Calculated properties

We ran DFT-HSE06 on the tantalum-lanthanum pair (Ta_{Zr}–La_{Zr}) in baddeleyite (ZrO₂) (charge +1, spin 1/2, about C1 symmetry, nucleus: Zr with 7 O at 2.01 to 2.38 Å, 2.22 Å from the atom with the most spin) (remark: hardly checked against measurements for such a metal; a lower, rearranged state exists; the isotropic part lacks core polarization) and found that its ⁹¹Zr anisotropic hyperfine coupling constant b (A∥ = a + 2b) is -2.13 MHz.
When an In atom (bonded to 5 O; 3.12 Å from the defect) at interstitial H (charge -1; as H on metal; nearest metals Ga at 1.6 Å, In at 2.9 Å, In at 3.1 Å, Zn at 3.2 Å and In at 3.3 Å) in amorphous In-Ga-Zn-O (In:Ga:Zn = 10:1:1) is calculated with LAK on r²SCAN geometries (remark: such values missed their lab check, which had only other elements; a learned potential made the glass; the structure isn't a minimum in HSE06; usually not the lowest form at this charge; the sign means little, as η is near 1), the C_Q (e²qQ/h) of ¹¹⁵In is -83 MHz.
When the etch step (*Ge)2(*GeBr)GeBr + HF(g) → (*Ge)2GeBrF + *GeHBr (HF breaking the Ge-Ge dimer bond) on Ge(100)-(2×1):Br with one Br per dimer atom (1.28 nm² supercell) is calculated with rev-vdW-DF2//r²SCAN+rVV10 (remark: r2SCAN+rVV10 missed its lab check on barriers), the E(TS) − E(adsorbed reactants) is 1.69 eV, the transition-state energy relative to the separated reactants is 1.46 eV, the Ea (reverse) is 0.90 eV and the overall Ea (max. rise from any state to a later state) is 1.69 eV.
When the yttrium-carbon pair (Y_{Hf}–C_{O}) in ordered Hf₀.₅Zr₀.₅O₂ (No. 7) (polar o-phase, (001) planes stacked Hf/Zr/Hf/Zr, q = +1, O site with 2 × d(Zr–O) of 2.04–2.16 Å and 1 × d(Hf–O) of 2.13 Å) is calculated with DFT-r2SCAN (remark: such values missed their lab check), the initial-state ΔBE(O 1s) vs. defect-free crystal (single atom at r = 2.9 Å from defect center) is -0.22 eV, the initial-state ΔBE(O 1s) vs. defect-free crystal (single atom at r = 3.0 Å from defect center) is 0.19 eV, the initial-state O 1s ΔBE referenced to the defect-free host (1 atom, distance to defect center 3.3 Å, algebraic minimum over 2 nonequivalent sites at that distance) is 0.15 eV, the initial-state O 1s core-level binding energy shift relative to the pristine crystal for an atom 3.3 Å from the defect center (higher value of 2 inequivalent site types at that distance) is 0.37 eV, the initial-state ΔBE(O 1s) vs. defect-free crystal (single atom at r = 3.6 Å from defect center) is -0.16 eV and the initial-state ΔBE(O 1s) vs. defect-free crystal (single atom at r = 3.9 Å from defect center) is 0.07 eV.